Calculated properties

formula; symmetry; case; theory; remark; surface formation energy [J/m2]; observed
Mg3V2O8; R-3m; (0001) surface, 9.1 Å film; r2SCAN; -; 1.73; -
MoPt2SiGe2; Pmc21; (010) surface, 9.3 Å film; PBEsol; -; 2.66; -
Al2In3Sb5; Imm2; (100) slab, t_film = 9.0 Å; r²SCAN+D3(BJ)-ATM; -; 0.60; -
Al3NiRu2; P4/mmm; (101) slab, t_film = 8.4 Å; PBEsol; -; 2.76; -
ZnPtSr; P-6m2; (11-20) slab, t_film = 6.5 Å; PBEsol; -; 0.99; -
Sc2S; P4/nmm; (101) slab, t_film = 10.1 Å; SevenNet-l3i5 (machine-learned potential); -; 1.08; -
CuTiHf; P4/nmm; (110) slab, t_film = 4.3 Å; r²SCAN+rVV10; -; 2.24; -
WTa2ZrC4; R3m; (11-20) slab, t_film = 7.9 Å; HSE06; doubtful: it includes the strain energy of another functional's geometry; 3.26; -
CrWNb2C2; P4mm; (110) slab, t_film = 11.1 Å; LDA; doubtful: it includes the strain energy of another functional's geometry; 2.59; -
TaZn2N3; Cmc2_1; (100) slab, t_film = 9.7 Å; r2SCAN; -; 1.12; -
Li2NaSb; Fm-3m; (110) slab, t_film = 21.5 Å; r2SCAN; -; 0.55; -
MnCuSrSe3; P2_1/m; (010) slab, t_film = 3.9 Å; PBEsol+SOC; -; 0.35; -
RhRu5; Cm; (010) slab, t_film = 8.1 Å; vdW-DF2; doubtful: it includes the strain energy of another functional's geometry; 2.62; -
AgAuMgSr; R3m; (11-20) slab, t_film = 14.0 Å; PET-OMAD-S (machine-learned potential); -; 0.74; -
Pt7MnGe2; I4/mmm; (100) slab, t_film = 7.9 Å; HSE06; doubtful: it includes the strain energy of another functional's geometry; 1.70; -
Al3PdCo2Zr3; P-62m; (10-10) slab, t_film = 6.0 Å; r²SCAN+rVV10; -; 2.50; -
Al2Y4O; I4/mmm; (100) slab, t_film = 4.5 Å; HSE06; doubtful: it includes the strain energy of another functional's geometry; 1.08; -
Rh3GeBi2; Cmc2_1; (100) slab, t_film = 11.6 Å; rev-vdW-DF2; doubtful: it includes the strain energy of another functional's geometry; 0.82; -
Pd2PtY3Mg3; P-62m; (10-10) slab, t_film = 19.0 Å; MS-PBEl; doubtful: it includes the strain energy of another functional's geometry; 1.18; -
Mg2LaSnGe; I4mm; (100) surface, 13.2 Å film; MS-PBEl; doubtful: it includes the strain energy of another functional's geometry; 1.03; -
HfTa3C2As2; P3m1; (11-20) surface, 6.6 Å film; PET-OMat-S (machine-learned potential); -; 2.08; -
PdNbTiHf; P4mm; (110) slab, t_film = 4.6 Å; PET-MAD-S 1.6 (machine-learned potential); -; 1.93; -
Al5Ag4; P-1; (001) slab, t_film = 13.5 Å; PET-MAD-S 1.6 (machine-learned potential); -; 0.74; -
MgSeO3; Pnma; (100) slab, t_film = 11.8 Å; PBEsol; -; 0.65; -
Cu3Au2; I4/mmm; (101) slab, t_film = 9.0 Å; PBEsol; -; 1.62; Cu0.6Au0.4 (alloy): mean surface energy = 0.93 J/m² (1123 K)
AgAuMg2; Fm-3m; (110) slab, t_film = 18.5 Å; HISS; doubtful: it includes the strain energy of another functional's geometry; 0.95; -
SnGe4C; Cm; (010) slab, t_film = 7.6 Å; PBEsol; -; 0.80; -
Zn2CoTi3; P4/mmm; (110) slab, t_film = 8.5 Å; MACE-MPA-0 (machine-learned potential); -; 1.66; -
PdBaP; I4_1md; (110) slab, t_film = 12.4 Å; PBEsol; -; 0.72; -
Rh5Pt; P4/mmm; (110) surface, 5.7 Å film; vdW-DF-cx; doubtful: it includes the strain energy of another functional's geometry; 2.91; -
CuLuO2; R-3m; (11-20) slab, t_film = 3.4 Å; AM05; doubtful: it includes the strain energy of another functional's geometry; 0.89; -
NiRu2; Cmcm; (001) slab, t_film = 6.3 Å; HSE06; doubtful: it includes the strain energy of another functional's geometry; 2.53; -